DFT results

IrPtGe2 [No. 11] | r²SCAN+SOC | N(E) within ~0.2 eV of EF 0.154 states/eV per atom
LaAu2Ge2 [P4/nmm], neutral La vacancy, 40-atom cell | HSE06 | N(E) within ~0.4 eV of EF 0.325 states/eV per atom
(100)-oriented LaZnNiGe2 surface [No. 119], 4.1 Å thick film | r2SCAN | surface energy per unit area 1.25 J/m²
ordered Sr0.5Ca0.5I2 [No. 10] | LDA | calculated minimum vertical band gap 3.479 eV
(11-20)-oriented MgInVCl6 surface [No. 149], 12.6 Å thick film | mBEEF (remark: doubtful: it includes the strain energy of another functional's geometry) | surface energy per unit area 0.10 J/m²
potassium hexafluorophosphate (KPF6) [No. 148], (11-20) face, 11.0 Å thick film | r²SCAN+D3(BJ)-ATM | EA 1.09 eV
ZrTiCoNiGe2 [No. 6] | PET-OMat-S (machine-learned potential) | bulk modulus K 151 GPa
Al2CS [No. 115], indium atom occupying an aluminum lattice site (In_Al), 1 out of 16 | r2SCAN | cell parameter a 3.464 Å | c 5.158 Å | mean dopant–neighbour distance over the 2 closest atoms 2.176 Å | change in average atomic volume 2.033 %
(110)-oriented SrAuAs surface [No. 109], 4.6 Å thick film | PBEsol | surface energy per unit area 0.70 J/m²
ordered SrAuP0.5As0.5 [No. 187] | MACE-MPA-0 (machine-learned potential) | single-crystal elastic constant C44 27.59 GPa | Hill-averaged Poisson ratio 0.262 | longitudinal wave speed cL in a polycrystal 3.586 km/s | transverse elastic wave velocity in the polycrystal 2.036 km/s | θD^el 232.5 K
(100)-oriented LiSbS surface [No. 11], 8.8 Å thick film | r2SCAN | average nearest-neighbour interatomic distance 2.417 Å | slab thickness d between the centres of the outermost atoms 6.746 Å | smallest interatomic separation 2.367 Å
(110)-oriented Ba2Cd surface [No. 139], 14.8 Å thick film | MACE-MPA-0 (machine-learned potential) | surface energy per unit area 0.32 J/m²
Zr5Sn3S [P63/mcm], neutral S vacancy, 36-atom cell | r2SCAN | average outward breathing displacement of the defect's nearest neighbours -0.059 Å | maximum atomic displacement in the host lattice 0.189 Å
In3GaAl2N6 [R3], B substituting for Ga, 1 in 4 | r2SCAN | energy of substitution 1.78 eV
K3TaSeTe3 [R3m], Sb substituting for Te, 1 in 12 | LDA (remark: doubtful: it includes the strain energy of another functional's geometry) | energy of substitution 2.11 eV
BaGeAs [No. 187] | LDA | bulk modulus K 48 GPa